Calculated properties

When C14H8N6Ni2 [C2/c, no. 15] is calculated with r2SCAN+rVV10 shifted to the HSE06 gap, the direct optical absorption onset E_onset at 1 μm⁻¹ is 3.92 eV, the computed absorption onset relative to the band gap is 0.06 eV, the direct optical absorption onset E_onset at 10 μm⁻¹ is 4.17 eV, the direct absorption coefficient at 589 nm is 0.00 per μm and the ideal solar conversion efficiency of a 0.5 micron thick PV cell without phonon-assisted absorption is 0.1 %.
We ran DFT-r2SCAN on In3Zr5Se [P63/mcm, no. 193] and found that its DOS(E_F) is 0.61 per eV per atom.
We ran DFT-r2SCAN on Ir2Y7Te2 [Imm2, no. 44] and found that its bulk modulus B_0 is 68 GPa.
We ran r2SCAN + spin-orbit coupling on Bi2S3O12 [R-3, no. 148] and found that its spin-orbit-induced spin splitting in the valence band is 0.00 meV, its spin-splitting parameter α of the valence band is 0.00 eV Å, its SOC-induced conduction-band spin splitting is 0.00 meV and its linear spin-splitting coefficient of the conduction band is 0.00 eV Å.
We ran r2SCAN+rVV10 on PbSrO2 [P21/m, no. 11] and found that its m_e* along b is 0.67 mₑ, its electron effective mass along a direction 7° from [100] is 0.78 mₑ and its electron effective mass along a direction 7° from the reciprocal axis c* is 2.8 mₑ.
When ULa10S16 [P-4, no. 81] is calculated with DFT-r2SCAN, the closest La–S contact distance is 2.88 angstrom and the closest U–S contact distance is 2.88 angstrom.
When HfSrGe2O7 [C2, no. 5] is calculated with DFT-HSE06, the computed band-gap energy is 5.69 eV.
When Sn4NiMg [I4/mcm, no. 140] is calculated with DFT-r2SCAN, the width of the hyperbolic region is 0.00 eV and the mean imaginary part of the interband dielectric function from 800 to 2500 nm is 56.